Computed values

Task: estimate the r2SCAN on HSE06 geometries result for the Si-C pair (Si_B–C_B) in cubic BN (charge +1, spin 1/2, about Cs symmetry, nucleus: B with 4 N at 1.54 to 1.57 Å, 2.32 Å from the atom with the most spin) (remark: this charge is never the stable one).
Answer: e²qQ/h for ¹¹B 0.32 MHz and local spin population from Voronoi analysis 0.018 electrons